At the DFT-PBEsol level, CoMgGeO₄ [Imma, No. 74] shows a polycrystalline shear modulus in the Voigt-Reuss-Hill approximation of 73.69 GPa, an E_VRH of 192.9 GPa and a max. atomic spin moment m_s of 2.306 μB. According to PET-OMat-S (machine-learned potential), CoNiCu2 [P4mm] has a polycrystalline shear modulus in the Voigt-Reuss-Hill approximation of 69.65 GPa, an E_VRH of 183.4 GPa, a C11 of 289.2 GPa, a C12 of 75.62 GPa, a C13 of 138.5 GPa and a C33 of 215.3 GPa. According to RPBE, CdS [F-43m] (on the lattice of CdSe) has a polycrystalline shear modulus in the Voigt-Reuss-Hill approximation of 15.68 GPa, an E_VRH of 37.53 GPa, a C44 of 19.47 GPa, a shear sound speed (polycrystalline) of 2.035 km s⁻¹ and an elastic-constant Debye temperature T_D of 211.3 K. In the lab, unstrained CdS (P63mc) shows a Debye temperature of 219 K. In the lab, unstrained CdS (hexagonal, P63mc) shows a shear modulus of 15 GPa (polycrystal, 293 K) and a Young's modulus of 42 GPa (polycrystal, 293 K). In the lab, unstrained CdS (hexagonal, class 6mm, P63mc) shows a transverse speed of sound of 1800 m/s (piezoelectrically stiffened shear mode v4D). According to PET-OMat-S (machine-learned potential), SnScY [I4/mmm, No. 139] has a polycrystalline shear modulus in the Voigt-Reuss-Hill approximation of 36.71 GPa, an E_VRH of 91.75 GPa, a C11 of 90.77 GPa, a C12 of 45.29 GPa, a C13 of 38.34 GPa and a C33 of 128.1 GPa. At the MACE-MPA-0 (machine-learned potential) level, Zn₃O₂Se [Imm2, No. 44] shows a polycrystalline shear modulus in the Voigt-Reuss-Hill approximation of 31.15 GPa and an E_VRH of 84.16 GPa. According to WC, t-zirconium dioxide has a polycrystalline shear modulus in the Voigt-Reuss-Hill approximation of 85.40 GPa, an E_VRH of 224.8 GPa, a C11 of 390.5 GPa, a C12 of 225.3 GPa and a C33 of 338.8 GPa. Experimentally, it has a Young's modulus of 200 GPa (tetragonal, ceramic). Experimentally, ZrO2 (monoclinic, P21/c) has a shear modulus of 96 GPa (polycrystal, 298 K). According to PET-OMAD-S (machine-learned potential), Al₇As₆Sb [R3m, No. 160] has a polycrystalline shear modulus in the Voigt-Reuss-Hill approximation of 34.26 GPa, an E_VRH of 87.12 GPa, a C11 of 113.7 GPa, a C12 of 40.45 GPa, a C13 of 34.15 GPa and a C33 of 126.8 GPa. According to MACE-MPA-0 (machine-learned potential), PbSi3C4 [P3m1] has a polycrystalline shear modulus in the Voigt-Reuss-Hill approximation of 97.76 GPa, an E_VRH of 249.6 GPa, a C11 of 333.3 GPa, a C12 of 106.2 GPa, a C13 of 107.7 GPa and a C33 of 369.4 GPa. According to MACE-MPA-0 (machine-learned potential), ScInO3 [R32] has a polycrystalline shear modulus in the Voigt-Reuss-Hill approximation of 68.54 GPa, an E_VRH of 179.9 GPa, a C11 of 270.1 GPa, a C12 of 133.6 GPa, a C13 of 104.8 GPa and a C33 of 226.3 GPa. At the PET-OMat-S (machine-learned potential) level, VZrTe₈ [P422, No. 89] shows a polycrystalline shear modulus in the Voigt-Reuss-Hill approximation of 20.21 GPa, an E_VRH of 48.97 GPa, a C11 of 71.89 GPa, a C12 of 8.36 GPa, a C13 of 10.71 GPa and a C33 of 53.35 GPa. According to EAM (force field), NiPdPtCo [Pmmm, No. 47] has a polycrystalline shear modulus in the Voigt-Reuss-Hill approximation of 59.48 GPa, an E_VRH of 163.0 GPa, a Poisson's ratio (Voigt–Reuss–Hill average) of 0.370, an isotropic aggregate V_P of 4.621 km s⁻¹, a shear sound speed (polycrystalline) of 2.097 km s⁻¹ and an elastic-constant Debye temperature T_D of 300.4 K. At the PET-OMat-S (machine-learned potential) level, Sn5GeSi4 [Imm2] shows a polycrystalline shear modulus in the Voigt-Reuss-Hill approximation of 33.64 GPa, an E_VRH of 82.52 GPa, a Poisson's ratio (Voigt–Reuss–Hill average) of 0.227, a Vickers hardness (empirical model) of 5.080 GPa, an isotropic aggregate V_P of 4.558 km s⁻¹ and a shear sound speed (polycrystalline) of 2.710 km s⁻¹. According to PET-OMat-S (machine-learned potential), InSc₄Y₃N₈ [Pmmm, No. 47] has a polycrystalline shear modulus in the Voigt-Reuss-Hill approximation of 117.1 GPa and an E_VRH of 284.2 GPa. According to PET-MAD-S 1.6 (machine-learned potential), SnSi₄C₅ [P3m1, No. 156] has a polycrystalline shear modulus in the Voigt-Reuss-Hill approximation of 149.2 GPa, an E_VRH of 356.9 GPa, a C11 of 418.3 GPa, a C12 of 102.4 GPa, a C13 of 58.60 GPa and a C33 of 484.1 GPa. At the DFT-r2SCAN level, hexagonal tungsten(VI) oxide [P6/mmm, No. 191] shows a polycrystalline shear modulus in the Voigt-Reuss-Hill approximation of 121.3 GPa, an E_VRH of 301.2 GPa, a Poisson's ratio (Voigt–Reuss–Hill average) of 0.241, an isotropic aggregate V_P of 7.462 km s⁻¹ and a shear sound speed (polycrystalline) of 4.358 km s⁻¹. According to SevenNet-0 (machine-learned potential), ZrCo₂Si₆ [I4/mmm, No. 139] has a polycrystalline shear modulus in the Voigt-Reuss-Hill approximation of 46.11 GPa, an E_VRH of 126.4 GPa, a C11 of 214.2 GPa, a C12 of 120.5 GPa, a C13 of 143.2 GPa and a C33 of 236.4 GPa.